DFT results

| Formula | Symmetry | Case | Theory | Remark | Result |
|---|---|---|---|---|---|
| Zr2SnPtS8 | C2/m | - | revPBE | doubtful: it includes the strain energy of another functional's geometry | E_rel (reference: C2/m ordering, 67% unlike pairs) -0.095 meV per atom |
| hexagonal perovskite RbNiCl3 | - | - | PBEsol+U | - | theoretical energy gap 2.86 eV |
| Sr2N | R-3m | +1.6% uniaxial deformation along [0001] | WC | - | lowest zone-center optical phonon frequency (negative if imaginary) 106.8 cm-1 |
| HfZrN | Cmmm | -3.6% biaxial strain in the (100) plane | DFT-PBE | - | average volume per atom 15.1 Å³/atom |